DFT results

- MnCr2GeS6 (R3, No. 146), R3 ordering, 100% unlike pairs: GGA-PBEsol density of states within about 0.4 eV of the Fermi energy 0.462 states/eV per atom, spin polarisation near the Fermi level -58.40 %, highest spin magnetic moment among all atomic sites 2.567 Bohr magnetons
- ScOBr (Pmmn): r2SCAN+D3(BJ) (remark: doubtful) electron band mass 1.62 m_e
- GaSnBi (I4mm, No. 107), +1% biaxial strain parallel to (100), zero out-of-plane strain: r2SCAN meta-GGA density of states within about 0.2 eV of the Fermi energy 0.493 states/eV per atom, mean Fermi velocity ⟨vF⟩ 11.11 10⁵ m/s, ΔE vs. the undeformed cell 1.670 meV per atom, half-trace of the in-plane stress tensor (compression negative) 0.943 GPa
- 3R-MoS2 (R3m, No. 160), shear strain of +1.5% between the [1-100] and [0001] directions: rev-vdW-DF2 (remark: doubtful) electron band mass 0.65 m_e; vs expt.: MoS2 (P63/mmc): electron mass = 0.85 m_e (approximate, electron-doped surface layer, density of order 1e13 cm-2, ARPES)
- Pb3Cd2Se5 (R-3m, No. 166): MACE-MPA-0 (machine-learned potential) (remark: without LO-TO splitting) ω_max(Γ) 156 cm^-1
- Ni8Ga (I4/mmm, No. 139): HSEsol density of states within about 0.2 eV of the Fermi energy 0.358 states/eV per atom, spin polarisation near the Fermi level -38.96 %, highest spin magnetic moment among all atomic sites 0.820 Bohr magnetons
- Ni3PdPt4Pb4 (Cm, No. 8): GGA-PBEsol (remark: doubtful: it relaxed to a cell whose proportions differ from the given one's by over 8%) cell volume per atom 17.3 Å³ per atom
- Ag4Co (Ibam, No. 72): HSE06 hybrid DFT density of states within about 0.2 eV of the Fermi energy 0.272 states/eV per atom, spin polarisation near the Fermi level -3.43 %, highest spin magnetic moment among all atomic sites 2.198 Bohr magnetons